Calculated properties

HSE06 predicts that interstitial hydrogen near the interface of a HfO2/SiO2 stack on Si0.75Ge0.25(001) strained to the Si lattice (6.6 Å into the Si0.75Ge0.25 from interface 4, the lower (001) face of Si0.75Ge0.25 against SiO2, bonded to 2 Si at charge +1, bonded to 1 Si at charge -1) (remark: one site in one model; this method missed its lab check) has a defect transition level (+1/-1) above EV of Si0.75Ge0.25 of 0.50 eV, a distance below the Si0.75Ge0.25 CBM of the Fermi level at which charge states +1 and -1 have equal formation energy of 0.41 eV, a thermodynamic charge-state transition energy (+1/-1) measured from the valence band top of amorphous HfO2 of 3.98 eV, a (+1/-1) charge transition level below the CBM of amorphous HfO2 of 1.57 eV, a thermodynamic charge-state transition energy (+1/-1) measured from the valence band top of amorphous SiO2 of 4.55 eV and a (+1/-1) charge transition level below the CBM of amorphous SiO2 of 2.92 eV.

HSE06 gives an O vacancy near the SiO2/strained-Si0.75Ge0.25(110) interface, strain set by Si (0.6 Å into the amorphous SiO2 from interface 2, at a site bonded to 2 Si) (remark: one site in one model; one charge is only metastable; not converged with the cell's size; this method missed its lab check) a defect transition level (+2/+1) above EV of Si0.75Ge0.25 of -0.22 eV, a distance below the Si0.75Ge0.25 CBM of the Fermi level at which charge states +2 and +1 have equal formation energy of 1.11 eV, a thermodynamic charge-state transition energy (+2/+1) measured from the valence band top of amorphous SiO2 of 3.65 eV, a (+2/+1) charge transition level below the CBM of amorphous SiO2 of 3.82 eV, a defect transition level (+2/0) above EV of Si0.75Ge0.25 of -1.51 eV and a distance below the Si0.75Ge0.25 CBM of the Fermi level at which charge states +2 and 0 have equal formation energy of 2.40 eV.